compound	symmetry	theory	shear modulus G [GPa]	modulus of elasticity in tension [GPa]
AlFe4Ge	#12	r2SCAN	71	184
NaBi	P4/mmm	r²SCAN+rVV10	17	43
Bi4MgO9	#13	r2SCAN	37	97
Zr2TiC3	P-3m1	PBEsol	171	415